Q: What does r2SCAN+D3(BJ) give for Ga2Te2S3 in C2/m, monoclinic?
A: The GH is 14.26 GPa and the polycrystalline Young's modulus (Hill) is 35.41 GPa.

Task: estimate the PBEsol result for Ga substituting for Sn (next to 2 Ag and 5 Au) in Au7AgIn6Sn2 in Pmm2 (1 in 4).
Answer: substitution energy E_sub 0.01 eV

Task: estimate the PBEsol result for Ni2CoIn2 in P-3m1.
Answer: DOS within ~0.4 eV of EF 1.102 states/eV per atom, spin polarisation near the Fermi level -55.11 % and maximum local spin moment 1.750 μB

Task: estimate the PBEsol result for LaCu2O4 in I41/a, tetragonal.
Answer: enthalpy of formation -1.72 eV atom⁻¹

Task: estimate the HSE06 result for a 2D sheet of TlBr in Cmcm, orthorhombic (1 layer).
Answer: E_vac − E_CBM 1.86 eV

Task: estimate the AM05 result for a (11-20)-oriented surface of LaLuO3 in P3m1, trigonal (5.6 Å film).
Answer: E_vac − E_CBM 0.65 eV

Q: What does r2SCAN give for Pd on the Au site (next to 2 Al, 7 Au and 1 Sr) in SrAu10Al2 in P-1, triclinic (1 in 20)?
A: The DOS within ~0.4 eV of EF is 0.254 states/eV per atom.

Task: estimate the r2SCAN result for a neutral vacancy on the Sn sublattice (site 3 of 3) in Ag6Sn5 in C2/c, monoclinic (44-atom cell, Sn-rich).
Answer: defect formation enthalpy ΔHf 0.70 eV

Q: What does PBEsol give for ScHf2Zn9 in C2/m, monoclinic (remark: without LO-TO splitting)?
A: The maximum zone-center phonon frequency (no LO-TO splitting) is 284 1/cm.

Task: estimate the r2SCAN+D3(BJ) result for a 2D sheet of GaS2 in P-1, triclinic (1 layer).
Answer: orientationally averaged effective hole mass (harmonic average) 2.602 m_e

Task: estimate the LDA result for Na2TlSbI6 in R3, rhombohedral.
Answer: calculated largest spacing between adjacent energy levels near the Fermi level 1.836 eV and calculated energy gap between occupied and unoccupied states 1.836 eV

Q: What does r2SCAN give for Hg on the Cd site (site 3 of 3) in Cd3Zn2S3Te2 in Cm, monoclinic (1 in 9)?
A: The substitution energy E_sub is 1.09 eV.

Q: What does PBEsol give for the (110) surface of PuTe in Fm-3m (10.9 Å film)?
A: The average nearest-neighbor distance is 3.055 Å, the separation of the film's two opposite outermost atomic planes is 8.990 Å and the minimum distance between any two atoms is 3.007 Å.

Q: What does WC give for Ge on the Al site (site 4 of 4) in Pt2AgCuAl4 in Pmm2, orthorhombic (1 in 16) (remark: doubtful: it includes the strain energy of another functional's geometry)?
A: The substitution energy E_sub is 1.06 eV.

Q: What does r2SCAN give for Mg4Ag3Ge in R-3m, rhombohedral?
A: The enthalpy of formation is -0.17 eV atom⁻¹.

Task: estimate the r2SCAN+rVV10+SOC result for a 2D sheet of Sb6S4Te5 in Cm, monoclinic (2 layers).
Answer: effective mass of electrons 0.20 m_e